{"compound": "MnP-type FeP", "space_group": "#62", "method": "r²SCAN", "average Bader charge of Fe [e]": 0.42, "average Bader charge of P [e]": -0.42}
{"compound": "Rb2GeCl2F4", "space_group": "C2/m", "method": "r²SCAN", "average Bader charge of Rb [e]": 0.90, "average Bader charge of Ge [e]": 2.58, "average Bader charge of Cl [e]": -0.67, "average Bader charge of F [e]": -0.76}
{"compound": "Sr2PtAs2", "space_group": "#12", "method": "r²SCAN+rVV10", "average Bader charge of Sr [e]": 1.42, "average Bader charge of Pt [e]": -0.98, "average Bader charge of As [e]": -0.93}
{"compound": "Ag2CdSnTe4", "space_group": "I-42m", "method": "r²SCAN+rVV10", "average Bader charge of Ag [e]": 0.13, "average Bader charge of Cd [e]": 0.60, "average Bader charge of Sn [e]": 0.82, "average Bader charge of Te [e]": -0.42}
{"compound": "V4O5F7", "space_group": "#4", "method": "r²SCAN+U", "average Bader charge of V [e]": 2.33, "average Bader charge of O [e]": -0.88, "average Bader charge of F [e]": -0.70}
{"compound": "Y8NTe4S3", "space_group": "R-3m", "method": "r²SCAN", "average Bader charge of Y [e]": 1.66, "average Bader charge of N [e]": -2.18, "average Bader charge of Te [e]": -1.42, "average Bader charge of S [e]": -1.80}
{"compound": "Cs3Pb4F12", "space_group": "Im-3m", "method": "r²SCAN", "average Bader charge of Cs [e]": 0.92, "average Bader charge of Pb [e]": 1.69, "average Bader charge of F [e]": -0.79}
{"compound": "Ca2Pt4Sn3Bi", "space_group": "P-4m2", "method": "r²SCAN", "average Bader charge of Ca [e]": 1.49, "average Bader charge of Pt [e]": -1.24, "average Bader charge of Sn [e]": 0.55, "average Bader charge of Bi [e]": 0.35}